| Compound | System | Functional | Remark | Result |
|---|---|---|---|---|
| tetragonal polymorph of ZrO2 (P42/nmc) with cerium replacing 6.25% of the host cations | clamped to the polar phase's (001) plane at -1% biaxial strain, in its own lowest orientation, one quasi-random Zr30Ce2O64 cell | r2SCAN+rVV10 | - | effective coordination number of Ce 7.5; mean bond length of Ce 2.286 Å; effective coordination number of Zr 6.7; mean bond length of Zr 2.153 Å; effective coordination number of O 3.3; mean bond length of O 2.160 Å |
| non-polar orthorhombic HfO2 (space group Pbcn) doped with 6.25 cat.% Ce | clamped to the polar phase's (111) plane at +3% biaxial strain, in its own lowest orientation, one quasi-random Hf30Ce2O64 cell | r2SCAN+rVV10 | - | effective coordination number of Ce 5.9; mean bond length of Ce 2.239 Å; effective coordination number of Hf 5.8; mean bond length of Hf 2.091 Å; effective coordination number of O 2.9; mean bond length of O 2.097 Å |
| t-phase (P42/nmc) HfO2 with Ce dopants on 12.5% of cation sites filling adjacent cation planes in turn, planes normal to c in the polar phase | stress-free, Hf28Ce4O64 cell | r2SCAN+rVV10 | the tetragonal cell is distorted, and is tetragonal only on average | effective coordination number of Ce 7.7; mean bond length of Ce 2.311 Å; effective coordination number of Hf 6.7; mean bond length of Hf 2.137 Å; effective coordination number of O 3.4; mean bond length of O 2.155 Å |